Calculated properties

Calculations on the (11-20) facet of cesium yttrium cadmium bromide CsYCdBr6 in #149 (10.7 Å thick film) with SOGGA yield an EA of 3.57 eV.
Calculations on Pb substituting for In in AgInSe2 in R-3m (1 in 7) with HSE06 (remark: doubtful: it includes the strain energy of another functional's geometry) yield an energy of substitution of 0.71 eV.
With r²SCAN, we obtain for neutral Ni on the Mg site in MgHfNi4 intermetallic in #216 (cell size N_atoms = 24) a mean density of states in a window of roughly ±0.4 eV centred on EF of 0.733 states/eV per atom.
Calculations on substitutional Ta on the Hg site in tiemannite (HgSe) (on 1 of 16 sublattice sites) with HSE06 (remark: doubtful: the moment doesn't fit the electron count, so bands are partly filled on this k-mesh) yield a computed energy gap between occupied and unoccupied states of 0.000 eV, a total spin moment per cell of 2.75 μ_B and a largest local magnetic moment (spin contribution) of 1.096 μ_B.
With PBE0, we obtain for a neutral O-site vacancy (site 1 of 4) in Hf2TiN2O3 in #38 (cell size N_atoms = 48) a computed energy gap between occupied and unoccupied states of 2.354 eV.
Calculations on Na substituting for Al in Pt3Al in Pm-3m (1 in 8) with HSE06 yield a mean density of states in a window of roughly ±0.4 eV centred on EF of 0.519 states/eV per atom.
Calculations on neutral Mg on the Pt site in MgPt2Ga intermetallic in #123 (32-atom host supercell, chemical potentials taken from the elemental phases) with PBEsol yield a ΔEf of 1.41 eV.
With LDA, we obtain for a neutral Cl vacancy in Rb2CaCl2I2 in I4/mmm (35-atom cell) a total spin moment per cell of 1 μ_B and a largest local magnetic moment (spin contribution) of 0.356 μ_B.